Within rev-vdW-DF2, Ru(acac)2(CO)2 adsorbed on Ru(0001) precovered with 5.0 H per nm² (1.59 nm² cell, acac: acetylacetonate) (remark: the search may have missed a lower arrangement of the layer) is found to have a shortest bond from adsorbate Ru to surface Ru of 2.89 Å, a minimum adsorbate–surface O–Ru distance of 2.08 Å, a minimum adsorbate–surface C–Ru distance of 1.92 Å, a d_max(C-C) within the adsorbate of 1.51 Å, a maximum Ru-O bond length within the adsorbate of 2.15 Å and a maximum C-O bond length within the adsorbate of 1.36 Å.